First-principles data

GGA-PBEsol run on IrAl3 (Pm-3m), substitutional Mn impurity at the Ir site, 1/8 substitution finished: energy of substitution = 1.71 eV